BLYP predicts that CaMgOS (Cm) (remark: doubtful: the cells may differ in a second way, such as a distortion that only some of them made, so their differences needn't come from the stated change) has an energy difference ΔE with respect to the R3m ordered configuration of -74.38 meV/atom.
revPBE+D3(BJ) predicts that CuAu-ordered Ga2AsSb (P-4m2, tetragonal) (Pm ordering, 67% unlike pairs) (remark: doubtful: it includes the strain energy of another functional's geometry) has an energy difference ΔE with respect to the R3m ordered configuration of -4.679 meV/atom.
HSE predicts that Zn2SSe (Ima2, orthorhombic) (remark: doubtful: it includes the strain energy of another functional's geometry) has an energy difference ΔE with respect to the R3m ordered configuration of -1.296 meV/atom.
LAK predicts that InGaN2 (F-43m, cubic) (remark: doubtful: it includes the strain energy of another functional's geometry) has an energy difference ΔE with respect to the R3m ordered configuration of -0.437 meV/atom.
GGA-PBEsol gives B2NP (Ima2, orthorhombic) (remark: doubtful: it includes the strain energy of another functional's geometry) an energy difference ΔE with respect to the R3m ordered configuration of -13.58 meV/atom.
revPBE predicts that GaAlAs2 (Ima2, orthorhombic) (remark: doubtful: it includes the strain energy of another functional's geometry) has an energy difference ΔE with respect to the R3m ordered configuration of 0.380 meV/atom.
GGA-PBEsol predicts that zinc tin nitride (ZnSnN2) (Ima2, orthorhombic) has an energy difference ΔE with respect to the R3m ordered configuration of -50.18 meV/atom.
GGA-PBEsol predicts that Al2NP (Ima2, orthorhombic) has an energy difference ΔE with respect to the R3m ordered configuration of -30.28 meV/atom.
optB88-vdW predicts that Ge4SeS3 (Pm) (remark: doubtful: it includes the strain energy of another functional's geometry) has an energy difference ΔE with respect to the R3m ordered configuration of -1.619 meV/atom.
GGA-PBEsol gives Cs2CdSeSO6 (R-3m, rhombohedral) (R-3m ordering, 100% unlike pairs) an energy difference ΔE with respect to the R3m ordered configuration of 2.140 meV/atom.
WC gives CuAu-ordered InGaSb2 (P-4m2, tetragonal) an energy difference ΔE with respect to the R3m ordered configuration of -5.812 meV/atom.
revPBE predicts that Al2PAs (F-43m, cubic) has an energy difference ΔE with respect to the R3m ordered configuration of 0.000 meV/atom.